compound	space group	system	method	remark	defect formation energy [eV]
ordered CdSn0.5Ge0.5As2	I-42m, tetragonal	neutral Cd-on-Sn antisite defect, 32-atom cell, from the pure elements	HSE06	doubtful: it includes the strain energy of another functional's geometry	1.1
La8Ge3AsTe4	R-3m	neutral Ge vacancy, 32-atom cell, from the pure elements	PBEsol	-	2.5
CsCl-type CaPd	-	neutral N in an interstitial position, 32-atom cell, Ca-rich	PBEsol	-	-0.3
Ti4NiAl7	Immm, orthorhombic	neutral B in an interstitial position, 36-atom cell, from the pure elements	r²SCAN	-	0.5
HfZr4Se10	C2/m	neutral Se vacancy (site 3 of 5), 30-atom cell, from the pure elements	optB88-vdW	doubtful: it includes the strain energy of another functional's geometry	3.2
K2CuPbN6O12	Fmmm, orthorhombic	neutral Cu self-interstitial, 44-atom cell, from the pure elements	SevenNet-l3i5 (machine-learned potential)	-	1.6
Ca4Au3Sb	I4/mmm, tetragonal	neutral Ca monovacancy, 32-atom cell, from the pure elements	PBEsol	doubtful	2.1
RuCo2Cu	P4/mmm, tetragonal	neutral Cu monovacancy, 32-atom cell, from the pure elements	r²SCAN	-	1.7
Y4ZnN3	P63/mmc	neutral N interstitial, 48-atom cell, from the pure elements	HSE06	doubtful: it includes the strain energy of another functional's geometry	-0.7
Ba5SnS6	C2/m, monoclinic	neutral Ar in an interstitial position, 36-atom cell, from the pure elements	PET-OMat-S (machine-learned potential)	-	2.2
Fe6AlSn	P4/mmm, tetragonal	neutral B in an interstitial position, 32-atom cell, from the pure elements	PBEsol	-	0.3
TaSi7C8	Cm, monoclinic	neutral Ta-on-Si antisite defect (site 7 of 7), 32-atom cell, from the pure elements	MS0	doubtful: it includes the strain energy of another functional's geometry	3.3
Mo3VTe8	P-6m2, hexagonal	neutral Mo monovacancy (site 1 of 2), 36-atom cell, from the pure elements	r²SCAN+rVV10	-	3.9
RhPt2Zn	Cmmm, orthorhombic	neutral Zn-on-Pt antisite defect, 32-atom cell, from the pure elements	BEEF-vdW	doubtful: it includes the strain energy of another functional's geometry	-0.2
Y2Ni3Cu	P6_3/mmc, hexagonal	neutral Y monovacancy, 36-atom cell, from the pure elements	PBEsol	-	0.6
ordered In0.625Ga0.125Al0.25As	Pm, monoclinic	neutral In self-interstitial, 32-atom cell, from the pure elements	r²SCAN	doubtful	2.5
Ta2BP	P6_3/mmc, hexagonal	neutral P monovacancy, 32-atom cell, from the pure elements	SevenNet-0 (machine-learned potential)	-	2.4
Ag2HgGeS2Te2	Fmm2	neutral Ge vacancy, 32-atom cell, from the pure elements	HSE06	doubtful: it includes the strain energy of another functional's geometry	3.5
In2GaN3	P31m, trigonal	neutral In-on-Ga antisite defect, 36-atom cell, from the pure elements	MACE-MPA-0 (machine-learned potential)	-	1.0
Mg8LaZn4	I4/mmm, tetragonal	neutral Zn-on-La antisite defect, 52-atom cell, from the pure elements	vdW-DF2	doubtful: it includes the strain energy of another functional's geometry	1.9
TaVIr2Ge2	Pm, monoclinic	neutral Ir monovacancy (site 6 of 8), 48-atom cell, from the pure elements	r²SCAN+D3(BJ)-ATM	doubtful: it includes the strain energy of another functional's geometry	3.8
Cu3Si	Pmmn, orthorhombic	neutral Cu monovacancy (site 2 of 2), 32-atom cell, Si-rich	LDA	doubtful: it includes the strain energy of another functional's geometry	1.1
GeSi8C3	Pmm2, orthorhombic	neutral Si monovacancy (site 2 of 5), 48-atom cell, from the pure elements	PET-OMat-S (machine-learned potential)	-	0.7
Nb6RhAu	Pm-3, cubic	neutral Au monovacancy, 32-atom cell, from the pure elements	BEEF-vdW	doubtful: it includes the strain energy of another functional's geometry	3.2
Ag2MnGeS4	I-4, tetragonal	neutral Mn monovacancy, 32-atom cell, from the pure elements	r²SCAN	-	3.7
GaGeSe	R-3m	neutral Ge interstitial, 24-atom cell, from the pure elements	vdW-DF3-opt1	doubtful: it includes the strain energy of another functional's geometry	2.3
HfSnSSe3	P3m1	neutral S-on-Se antisite (site 1 of 6), 36-atom cell, from the pure elements	HSE06+D3(BJ)	doubtful: it includes the strain energy of another functional's geometry	-0.2
Ba3In3Ga2	P6_3/mmc, hexagonal	neutral Ba monovacancy (18-fold site), 32-atom cell, from the pure elements	HSE06	doubtful: it includes the strain energy of another functional's geometry	1.9
InGaPAs	R3m	neutral As vacancy (site 2 of 4), 48-atom cell, from the pure elements	r²SCAN	doubtful	2.4
CaPtAuAl2	P4/nmm, tetragonal	neutral Ca monovacancy, 30-atom cell, from the pure elements	r²SCAN	-	3.3
Cd6HgS5Se2	R3m, rhombohedral	neutral S monovacancy (site 5 of 5), 42-atom cell, from the pure elements	PET-MAD-S 1.6+D3(BJ) (machine-learned potential)	-	3.1
full-Heusler NbNi2Sn	-	neutral Sn-on-Nb antisite defect, 32-atom cell, from the pure elements	PBEsol	-	0.9